When missing O atom near the interface of amorphous Al2O3 with amorphous InGaZn4O7 (at a depth of 6.4 Å in amorphous InGaZn4O7 from interface 1, with 1 Ga, 1 In and 2 Zn nearest neighbors) is calculated with HSE (remark: one site in one model; this method missed its lab check), the isotropic In-115 hyperfine coupling of the atom with the most spin (charge state +1) is 3681.6 MHz.